Computed values

LDA gives Ga₂S₂Te (R3̄m, #166) a density of states within about 0.2 eV of the Fermi level of 0.245 states/eV per atom.

HSE06+BSE predicts that NaAl₂S₃I (Cm, #8) (with the lattice vectors of AgAl₂S₃I) has a binding energy of the lowest direct exciton of 0.707 eV.